[PET-MAD-S 1.6 (machine-learned potential)] HgZnS₂ [P3m1, no. 156]: lowest optical phonon frequency at Γ (imaginary shown as negative) = 37.71 cm⁻¹, Tr(κL)/3 at 300 K = 1.552 W m-1 K-1, phonon thermal conductivity κph in the plane normal to c at 300 K = 1.815 W m-1 K-1, phonon thermal conductivity along the c-axis at 300 K = 1.024 W m-1 K-1, κl,avg (300 K, no isotope scattering) = 1.578 W m-1 K-1
[r²SCAN] HfTiN2 [P-6m2], on the lattice of HfZrN2: lowest optical phonon frequency at Γ (imaginary shown as negative) = 139.8 cm⁻¹, basal-plane ρe-ph at 300 K = 81.44 μΩ-cm, phonon-limited electrical resistivity ρc at 300 K = 32.68 μΩ-cm, electron-phonon coupling constant λ = 0.652, electronic mean free path at T = 300 K = 3.578 nm
[LDA] KLiS [P4/nmm, no. 129]: lowest optical phonon frequency at Γ (imaginary shown as negative) = 114.9 cm⁻¹
[PET-MAD-S 1.6 (machine-learned potential)] PtCuAl₂ [P3m1, no. 156]: lowest optical phonon frequency at Γ (imaginary shown as negative) = 88.19 cm⁻¹